KInO2 (space group R-3m), Zn substituting for In, 1 in 7; r2SCAN; substitution energy: 2.89 eV
Ba2WO3F4 (space group Cc), bromine-for-fluorine substitution (site 3 of 4), substituted fraction x = 1/16; r2SCAN+SOC (remark: doubtful: it includes the strain energy of another functional's geometry); substitution energy: 3.02 eV